r²SCAN gives a neutral missing hydrogen atom in KCuH₂ (potassium copper hydride) in I-42d (32-atom simulation cell) an average outward relaxation of the first-neighbor shell around the defect of -0.112 Å and a greatest distance moved by any host atom of 0.462 Å.
r²SCAN predicts that S substituting for Cl in Fr2ScAgCl6 in I4/mmm (1 in 18) has a unit-cell edge length a of 7.497 Å, a lattice constant c of 10.43 Å, an average distance from the impurity site to the 2 nearest atoms of 2.512 Å and a ΔV_atom/V_atom of 0.196 %.